DFT results

Q: What does rev-vdW-DF2 give for the surface reaction Me-amd(ads) + NH3(ads) → HMe-amd(ads) + NH2(ads) on Cu(111) (HMe-amd: N,N'-dimethylacetamidine, Me-amd: N,N'-dimethylacetamidinate) (remark: this method missed its lab check)?
A: The reaction barrier referenced to the separately adsorbed reactants is 0.74 eV.